DFT results

- rock-salt HfC (space group Fm-3m), Rh_Hf, 1/16 substitution: PET-OMat-S (machine-learned potential) energy of substitution 4.19 eV
- ordered Ag3Ga0.5Al0.5 (space group P4/mmm), Li_Ag (next to 8 Ag and 4 Ga), 1/24 substitution: HSE06 energy of substitution -0.63 eV
- Mg3Pt2Au (space group P4/mmm), Mg_Au[0], 54 atoms per supercell: r2SCAN+SOC density of states N(E) averaged over approximately EF ± 0.4 eV 0.247 states/eV per atom
- ScSiSe3 (space group R-3), freestanding sheet, 2 layers thick: HSE12 computed lowest direct band-gap energy E_dir 2.511 eV
- (11-20)-oriented Nb4GaC2P surface (space group P-6m2), 8.0 Å thick film: HSE06 (remark: doubtful: it includes the strain energy of another functional's geometry) specific surface energy 2.71 J m-2
- Hg2Zn3Se3Te2 (space group Cm): r2SCAN+D3(BJ)-ATM (remark: doubtful: it includes the strain energy of another functional's geometry) E_f -0.49 eV/atom
- 211 MAX phase V2AlC, C_Al[0], 32 atoms per supercell: r2SCAN average outward relaxation of the first-neighbor shell around the defect -0.061 angstrom, maximum host-atom displacement 0.127 angstrom
- Cs2TaOCl5 (space group I4mm), Va_O[0], 36 atoms per supercell: r2SCAN average outward relaxation of the first-neighbor shell around the defect 0.504 angstrom, maximum host-atom displacement 0.590 angstrom
- GaB2P2Sb (space group P3m1), Ge_P (next to 3 B and 1 Ga), 1/8 substitution: GAM computed largest energy gap near the Fermi level 0.483 eV, computed HOMO-LUMO gap 0.000 eV
- PtAg3 (space group P-6m2): vdW-DF2 density of states N(E) averaged over approximately EF ± 0.4 eV 0.329 states/eV per atom
- In3Al3B2N8 (space group Cmm2), neutral Al vacancy (site 2 of 2), 32-atom cell: PBEsol (remark: doubtful: the moment doesn't fit the electron count, so bands are partly filled on this k-mesh) total spin moment ms of the cell 2.785 Bohr magnetons, largest atomic spin magnetic moment 0.368 Bohr magnetons
- Ta4Nb4AsP7 (space group Cm), Ta_Nb[0] (site 3 of 4), 32 atoms per supercell: r2SCAN density of states N(E) averaged over approximately EF ± 0.4 eV 0.181 states/eV per atom